DFT results

When a C atom (in C8H25N4Zr; bonded to 3 H and N; one of 8 alike) of reacted Zr(NMe2)4 (turned into C8H25N4Zr (with H from the slab, on O)) on alpha-quartz SiO2(0001) bearing 9.7 geminal silanol groups per square nanometer (adsorbed at an areal density of 0.70/nm²) is calculated with PBEsol ΔSCF on r2SCAN+rVV10 geometries (remark: its lab check passed, but had no case like this; other products may be lower), the core-level C 1s binding energy (from the vacuum level of the adsorbate-free surface, calibrated to one measured line) is 290.63 eV.